Calculated properties

crystal  space group  system  method  result
(110) BiMnO₄ surface  #141  5.1 Å thick  r2SCAN+rVV10  specific surface energy 0.62 J/m2
AgF₄NaO₄V₂  #13  neutral Cuᵢ, supercell of 48 atoms  r2SCAN  net μ_spin per cell 1 μB; maximum local spin moment 0.441 μB